Computed values

compound & case & theory & remark & nuclear quadrupole coupling constant C_Q of ¹⁷O [MHz] \\
\hline
amorphous InGaZnO4 & O atom (bonded to 1 Ga and 2 Zn; 3.30 Å from the defect) at an O vacancy (charge +2; the missing O was bonded to 1 In and 2 Ga; nearest metals In at 2.1 Å, Ga at 2.6 Å, Ga at 2.7 Å, Ga at 2.8 Å and Zn at 3.0 Å) & HSE06 on r²SCAN geometries & such values missed their lab check; a learned potential made the glass; includes a lasting rearrangement of the glass & 4.99 \\